Q: What does r2SCAN give for ε-cobalt monosilicide?
A: The theoretical band gap is 0.0 eV.

Q: What does r2SCAN give for ErCoGe (erbium cobalt germanide) (space group Pnma, no. 62) (remark: 4f moments left out)?
A: The largest atomic moment is 1.21 μB, the magnetisation is 0.00 T, the size of the spin polarisation at Fermi level is 0.00 % and the lead of parallel spins over the best other order is -68 meV per magnetic atom.

Q: What does r2SCAN+rVV10 give for AgSiTe₂ (space group P4₃2₁2, no. 96)?
A: The net magnetic moment is 0.0 μB per atom.

Q: What does r2SCAN+rVV10 give for Zn2MnWS6 (space group P1)?
A: The volume is 19 Å³ per atom.

Task: estimate the r2SCAN result for chalcopyrite cadmium silicon arsenide (space group I4̄2d, no. 122).
Answer: formation energy -0.2 eV per atom
Measurements on CdSiAs2 (I-42d) find a formation enthalpy of -74.5 kJ/mol.

Q: What does r2SCAN+rVV10 give for Ag₂Ge₂RuS₅ (space group P1, no. 1)?
A: The volume is 20 Å³ per atom.

Q: What does r2SCAN+U+rVV10 give for CuCoSc₂O₅ (copper cobalt scandium oxide) (space group P3m1, no. 156)?
A: The volume is 12 Å³ per atom.

Task: estimate the r2SCAN result for Ba₃Ca₂O₅ (barium calcium oxide) (space group P3̄m1, no. 164).
Answer: formation energy -2.8 eV per atom

Q: What does r2SCAN+U give for ZnNiZrO₅ (zinc nickel zirconium oxide) (space group Pbam, no. 55)?
A: The density is 6.09 g/cm³ and the energy above competing phases is 92 meV/atom.

Task: estimate the r2SCAN result for intermetallic FeRuPd₂ (space group I4/mmm, no. 139).
Answer: largest atomic moment 3.39 μB, magnetisation 1.21 T, size of the spin polarisation at Fermi level 59 % and lead of parallel spins over the best other order 42 meV per magnetic atom

Task: estimate the r2SCAN result for PdInF₅ (palladium indium fluoride) (space group C222₁, no. 20).
Answer: formation energy -2.2 eV per atom

Q: What does r2SCAN+rVV10 give for Zr₂MoO₇ (zirconium molybdenum oxide) (space group P2₁/c, no. 14)?
A: The volume is 12 Å³ per atom.